Ba2Zn2As2O in I4/mmm
functional: LDA
remark: doubtful: it includes the strain energy of another functional's geometry
formation energy from the elements: -1.06 eV atom⁻¹

Sn2Ge2SSe3 in R3m
functional: r²SCAN
cell volume per atom: 25.4 Å^3/atom

V2Ga in I4/mmm, lattice fixed to that of V2Al
functional: r²SCAN
phonon-induced electrical resistivity parallel to the basal plane at 300 K: 20.94 μΩ·cm
c-axis resistivity due to electron-phonon scattering at 300 K: 131.4 μΩ·cm
dimensionless electron–phonon coupling λ_el-ph: 0.441
electronic mean free path ℓ at 300 K: 3.800 nm

KNaMg2Bi2 in P4mm
functional: GGA-PBEsol
formation energy from the elements: -0.45 eV atom⁻¹

Hf2CN4 in P-3m1, uniaxial [0001] strain of -1%
functional: HSE
average lateral strain: 0.290 %

HgZn4S5 in I-4, +1.6% (001) biaxial strain
functional: r²SCAN
ε(0): 10.5

HgSnAsSb in I212121
functional: GGA-PBEsol
density of states within about 0.2 eV of the Fermi energy: 0.092 states/eV per atom
Voigt–Reuss–Hill shear modulus: 18.47 GPa
VRH Young's modulus: 49.17 GPa
Poisson's ratio (Hill): 0.331
longitudinal wave velocity of the polycrystalline aggregate: 3.262 km s⁻¹
polycrystalline transverse sound velocity: 1.639 km s⁻¹

GeSi3 in R3m
functional: HSE
calculated E_g (direct): 1.814 eV

MgZrIrIn in F-43m, uniaxial [110] strain of +3%
functional: GGA-PBEsol
energy relative to the unstrained structure: 6.706 meV per atom
σ_uniaxial (tensile > 0): 4.152 GPa

BaCdPt2In in F222
functional: SevenNet-l3i5 (machine-learned potential)
formation energy from the elements: -0.63 eV atom⁻¹

NaK2I3 in I4/mmm
functional: DD-r2SCANH
calculated E_g (direct): 6.304 eV

Al2SnSi3O11 in P1
functional: r2SCAN+D3(BJ)
mean electronic dielectric constant ε_∞: 2.572
polarization-averaged long-wavelength refractive index: 1.604